Calculations on the Fe + Co system (two neutral atoms in free space) (energies in the center-of-mass system, collision at zero impact parameter, lowest state found) with scalar-relativistic ωB97M-V (remark: not checked against measurements) yield a r_min at 1 eV of 1.746 Å, a r_min at 3 eV of 1.599 Å, a r_min at 10 eV of 1.358 Å, a r_min at 30 eV of 1.131 Å, a r_min at 100 eV of 0.909 Å and a r_min at 300 eV of 0.708 Å. Calculations on a C atom (in a molecule with no bond to the surface; bonded to H, 2 C and Ru; one of 8 alike) of intact adsorbed Ru(EtCp)2 on clean NiAl(110) slab (adsorption density 1.08 nm⁻²) with r²SCAN ΔSCF on r²SCAN+rVV10 geometries (remark: not checked against measurements) yield an initial-state part of the C 1s shift (relative to C bonded to H, 2 C and Ru in gaseous Ru(EtCp)2, 1.43, 1.43 and 2.18 Å from its heavy neighbours, after adding the adsorbate-free surface's work function) of 0.54 eV. With optB88-vdW//rev-vdW-DF2, we obtain for the reaction CH3I* → CH3* + I* on Al-terminated γ-TiAl(110) (remark: the same calculation in rev-vdW-DF2 missed its lab check) a reaction barrier measured from the adsorbed reactant of 0.59 eV and a transition-state energy referenced to the vapour-phase reactant of 0.12 eV. With RPBE//rev-vdW-DF2, we obtain for CH3 adsorbed on Ir(111) precovered with 1.9 (MeCp) per nm² (1.61 nm² cell) (remark: the same calculation in rev-vdW-DF2 missed its lab check on clean surfaces; the clean surface's cell may differ in width) a ΔE_ads relative to the clean surface (positive = weaker adsorption) of 0.10 eV. Calculations on CNH* → CN* + H* on Mo(110) with RPBE//rev-vdW-DF2 yield a reaction barrier measured from the adsorbed reactant of 0.87 eV. Calculations on NiCp(NO) adsorbed on Ni/Si-terminated NiSi(010) (axes b < a < c) with rev-vdW-DF2 (remark: this method missed its lab check on binding energies) yield an adsorption free energy in the harmonic approximation at 200 °C and 10 Pa of -1.51 eV, an adsorption free energy in the harmonic approximation at 300 °C and 10 Pa of -1.24 eV and an adsorption free energy in the harmonic approximation at 400 °C and 10 Pa of -0.97 eV. With HSE06 on r²SCAN geometries, we obtain for an In atom (neighbours O at 2.00, 2.08, 2.14, 2.15 and 2.65 Å; nearest metal In at 3.11 Å; 4.82 Å from the defect) at an O vacancy (charge +1; the missing O was bonded to 2 Ga and 3 Zn; nearest metals Ga at 1.6 Å, Zn at 2.3 Å, Zn at 2.4 Å, Ga at 2.4 Å and Zn at 2.4 Å) in low-density non-crystalline InGaZnO4 (mass density 5.53 g/cm³) (remark: not checked against measurements; a learned potential made the glass; this method's Ga and In couplings were 30 to 70% too small in two measured radicals; the isotropic part lacks core polarization; this form is never the stable one in HSE06) an isotropic hyperfine interaction with the indium-115 nucleus of 53.2 MHz, a principal hyperfine parameter Aii of ¹¹⁵In (smallest in magnitude) of 52.2 MHz, a ¹¹⁵In hyperfine interaction along the principal axis of second-strongest coupling of 52.3 MHz and a ¹¹⁵In hyperfine interaction along the principal axis of strongest coupling of 55.2 MHz. Calculations on the reaction SiH4* + Cl* → SiH3* + HCl* on Si-terminated C49-TiSi2(021) (axes a < c < b) with rev-vdW-DF2 (remark: not checked against measurements) yield a surface reaction energy ΔE, each adsorbate in its own cell of 0.51 eV. Calculations on gaseous LaH(vinyl)2 (name: hydridodivinyllanthanum) with PBE0-D3(BJ)//ωB97X-D3(BJ) (remark: not checked against measurements) yield an ionisation energy (vertical) of 8.13 eV, an adiabatic ionization energy (rearranged cation) of 4.73 eV, a vertical electron affinity of 0.49 eV, an EA (adiabatic) of 0.57 eV and an anion vertical detachment energy of 0.67 eV. Calculations on the B20 CoSi(001) / 28.6 O atoms per nm² / B20 CoSi(001) junction (listed from the bottom up, close-packed rows parallel) with r²SCAN + Landauer transport (remark: this method missed its lab check on sharp joins of pure metals; an idealized interface; may not be converged; sensitive to the cell, as the crystal has few channels; tunneling, so only an order of magnitude; a lower structure may exist) yield a RA_↑ of 78100 fΩ m² and a spin-down channel area-specific resistance of 64600 fΩ m². Calculations on substitutional Mn on the Al site (Mn_Al) in Al1 Ru1 (space group Pm-3m) (Δμi ≤ 0 and vacancy E_f ≥ 0 as the only bounds on the rich limits, no limits from other compounds) with optB86b-vdW on r²SCAN geometries (remark: not checked against measurements) yield an E_sol(Mn), Ru-rich, μ_Mn = E_bulk(Mn) of -0.23 eV and an E_sol(Mn), Al-rich, μ_Mn = E_bulk(Mn) of 1.03 eV. With PBEsol ΔSCF on r²SCAN+rVV10 geometries, we obtain for an N atom (in C2H6N; bonded to 2 C, and to 2 Ru of the surface) of the adsorbed product of the step SiMe3(NMe2) → SiMe3* + NMe2* on Ru(0001)-(2×2) with 0.25 ML of O in hcp sites (adsorption density 0.99 nm⁻²) (remark: not checked against measurements; the product may have lower forms) a N 1s core-level shift vs. N bound to 2 C and Si in gas-phase DMATMS after adding the work function of the adsorbate-free surface of 0.07 eV. Calculations on the gas-phase dissociative ionization e⁻ + B(vinyl) → B + C2H3⁺ + 2 e⁻ with B2GP-PLYP-D3(BJ)//ωB97X-D3(BJ) (remark: not checked against measurements) yield a 0 K thermochemical limit for the reaction of 12.78 eV. With DFT (r2SCAN), we obtain for interstitial O in amorphous In-Ga-Zn-O with an In:Ga:Zn atomic ratio of 1:1:4 (charge 0, as a peroxide ion, with O bonded to Zn at 1.94 Å, Zn at 2.02 Å, Zn at 2.26 Å, and O bonded to In at 2.11 Å, In at 2.19 Å) (remark: a learned potential made the glass) a length of the O-O bond of 1.467 Å, a highest harmonic vibrational frequency of the defect atoms (host fixed) of 909 cm⁻¹ and a mean Bader atomic charge QB of the specified O atoms of -0.70 e. With HISS + one-dimensional multiphonon theory with HSE06 coupling, we obtain for substitutional C on the O site (C_O) in monoclinic Ga2O3 (3-fold Ga-coordinated O site, mean distance 1.91 Å, total magnetic moment 1 μB for q = +3 and 0 μB for q = +2, metastable configuration for q = +3) (remark: it has rearranged away from the named sites; one charge is never the lowest (negative U); other routes probably dominate; such values missed their lab check badly, and real capture can be far faster) a direct MPE electron capture cross section at 300 K (initial charge +3) of 5.3e-18 cm². With ωB97X-D3(BJ), we obtain for the reactant complex of the gas-phase reaction SiCl(CH3)3 + Si(OOH)(OSiH3)3 → Si(CH3)3(OOSi(OSiH3)3) + HCl (singlet; second reactant: a molecular model of a hydroperoxide; surface modeled: silica) a length of the Si–Cl bond that is cleaved in the reaction of 2.10 Å, a Si-Cl Mayer bond order (bond broken by the reaction) of 0.97, a length of the H–O bond that is cleaved in the reaction of 0.98 Å, a H-O Mayer bond order (bond broken by the reaction) of 0.93, a d(Si–O) for the bond formed by the reaction of 4.40 Å and a Mayer bond order for the silicon–oxygen bond established in the course of the reaction of 0.00. Calculations on a single Na adatom on free-standing monolayer h-BN with an H-terminated six-atom ring vacancy (6 rim atoms, one H each) with rev-vdW-DF2 on r²SCAN+rVV10 geometries (remark: not checked against measurements) yield a ΔE‡ for passage through the sheet, relative to the landing site of 1.17 eV. Calculations on an O atom (bonded to 4 Zn; 3.77 Å from the defect) at an O vacancy holding two H (charge 0; as two H on metals; the missing O was bonded to 2 In and 2 Zn; nearest metals Zn at 1.9 Å, In at 2.1 Å, In at 2.2 Å, Zn at 3.0 Å and Zn at 3.3 Å) in a-InZnO (In:Zn = 1:2) with DFT (r2SCAN) (remark: not checked against measurements; a learned potential made the glass; with the core hole its sign may differ) yield a ΔEB(O 1s, initial state) with respect to the pristine-film O average of 0.45 eV and a defect-induced initial-state shift in the O 1s binding energy of the same atom of 0.01 eV. With RPBE//r²SCAN+rVV10, we obtain for tris(dimethylamino)(methyl)silane adsorbed on clean W(110) (lateral cell area: 1.13 nm²) (remark: not checked against measurements) an energy of molecular adsorption, with negative values meaning bound of 1.14 eV. With rev-vdW-DF2, we obtain for the cyclic adsorbate cyclo[CH2CH2CHCHCH2CHCHCH] on a Rh(111) slab (remark: this method missed its lab check) a formation energy w.r.t. CH4(g) + H2(g) of 6.02 eV. With ωB97X-D3(BJ), we obtain for the transition state of the gas-phase ligand exchange IrF6 + SiH3N(CH3)2 → Ir(N(CH3)2)F5 + SiH3F (via the spin-doublet route) a r(Si–F) for the bond being formed of 1.80 Å and a Mayer bond order of the developing silicon–fluorine bond of 0.60. With B2GP-PLYP-D3(BJ)//ωB97X-D3(BJ), we obtain for the gas-phase EI fragmentation SiCl(OSiH3) + e⁻ → [Si(OSiH3)]⁺ + Cl + 2e⁻ (remark: not checked against measurements) a 0 K thermochemical limit for the reaction of 10.78 eV. With r²SCAN ΔSCF on r²SCAN+rVV10 geometries, we obtain for a C atom (bonded to 3 H and C) of intact adsorbed MeCHO on amorphous Al2O3 bearing 7.2 OH groups per square nanometer (adsorption density 0.90 nm⁻²) (remark: one small patch, and a learned potential made the glass; the surface is metastable, as it has a lower form; at best metastable, as a reacted form is lower; less sure, as electrons probably drifted into a level that the hole pulls down) a BE(C 1s) relative to E_vac of the surface prior to adsorption (single-line experimental calibration) of 291.55 eV. With scalar-relativistic r²SCAN, we obtain for an isolated pair of neutral Sc and Xe atoms (lowest electronic state found, the interaction energy over the bare nuclei's repulsion) (remark: not checked against measurements) a screening function φ(0.25 Å) of 0.175, a screening function φ(0.3 Å) of 0.136, a screening function φ(0.35 Å) of 0.107, a screening function φ(0.4 Å) of 0.0862, a screening function φ(0.45 Å) of 0.0707 and a screening function φ(0.5 Å) of 0.0585. Calculations on the Zn + Ge system (two neutral atoms in free space) (energies in the center-of-mass system, collision at zero impact parameter, lowest state found) with scalar-relativistic r²SCAN (remark: not checked against measurements) yield a r_min at 1 eV of 1.840 Å, a r_min at 3 eV of 1.707 Å, a r_min at 10 eV of 1.490 Å, a r_min at 30 eV of 1.255 Å, a r_min at 100 eV of 1.003 Å and a r_min at 300 eV of 0.793 Å. Calculations on the reaction O-H* + HfCl4 → O-HfCl3* + HCl at a full inhibitor layer of aniline (bound by aniline + OH* → C6H6N* + H2O; 2.3 per nm²) on hydroxylated m-ZrO2(-111) slab carrying 4.5 bridging OH per nm² (in-plane cell area 1.33 nm², pressure of the gas 10 Pa) with transition-state theory on HSE06-D3(BJ)//r²SCAN+rVV10 (remark: not checked against measurements; an unconfirmed saddle; with estimated vibrations) yield a log10 γ (γ = reaction probability per collision) at 250 °C of 0.0. With harmonic transition-state theory on rev-vdW-DF2, we obtain for the elementary step cyclo[C(CH2CH3)(SiI)CHCHCHCH]* → C5H4Et* + SiI* on the silicon-terminated NiSi2(111) surface (remark: this method missed its lab check on barriers) a log10 of the forward rate coefficient in s⁻¹ at 200 °C of 6.6, a log10 of the forward rate coefficient in s⁻¹ at 300 °C of 7.9, a log10 of the forward rate coefficient in s⁻¹ at 400 °C of 8.8 and a log10 kb (s⁻¹ per site, unit coverages) at 300 °C of 7.2. With a collision-limit estimate on PBE0-D3(BJ), we obtain for the gas-phase reaction Hf(GeH3)Cl3 → HfCl3 + GeH3 (remark: not checked against measurements) an upper limit of log10 k∞ (k∞ in s⁻¹) at 200 °C of -9.5, an upper limit of log10 k∞ (k∞ in s⁻¹) at 300 °C of -4.7 and an upper limit of log10 k∞ (k∞ in s⁻¹) at 400 °C of -1.3. Calculations on the Al + Hf system (two neutral atoms in free space) (state: lowest found, energy reference: free atoms) with scalar-relativistic CCSD(T) (remark: not checked against measurements; lacks spin-orbit coupling, which matters here) yield an energy relative to the separated atoms at R = 1.5 Å of 14.31 eV, an energy relative to the separated atoms at R = 1.6 Å of 9.563 eV, an energy relative to the separated atoms at R = 1.8 Å of 4.005 eV, an energy relative to the separated atoms at R = 2.2 Å of -0.600 eV and an energy relative to the separated atoms at R = 2.4 Å of -1.473 eV. With DFT (r2SCAN), we obtain for a suspended (110)-oriented film, 0.99 nm in thickness, of Al2 Cu1 (space group I4/mcm) (ordered oxygen adsorption at 4.9 atoms/nm² on the upper face of a slab of 9 atomic planes, each side ending in Al initially 1.35 Å from the Al plane beneath, conduction along [001] at 300 K, decomposed by atomic-sphere weights) a relative contribution of atomic layer 6 from the top (aluminum) to the ballistic conductance of 4.5 %, a relative contribution of atomic layer 7 from the top (copper) to the ballistic conductance of 27.4 %, a relative contribution of atomic layer 8 from the top (aluminum) to the ballistic conductance of 4.9 % and a relative contribution of atomic layer 9 from the top (aluminum) to the ballistic conductance of 11.2 %. With scalar-relativistic r²SCAN, we obtain for the S + V system (two neutral atoms in free space) (lowest-lying state found, classical elastic scattering, repulsive part of the interaction, vs. relative kinetic energy) (remark: not checked against measurements) a MTCS at 100 eV of 3.11 Å², a MTCS at 300 eV of 1.87 Å², a MTCS at 1000 eV of 0.891 Å² and a MTCS at 3000 eV of 0.398 Å². With optB88-vdW//rev-vdW-DF2, we obtain for the overall reaction TaI5(g) + (13/8) Si2H6(g) = TaSi2(s) + (5/4) SiI4(g) + (39/8) H2(g) (remark: this method missed its lab check, putting depositions too far uphill) a ΔEel for the reaction of -1.31 eV, a ΔrG at 200 °C, pi = 1 bar for every gas of -3.08 eV, a ΔrG at 300 °C, pi = 1 bar for every gas of -3.41 eV and a ΔrG at 400 °C, pi = 1 bar for every gas of -3.74 eV.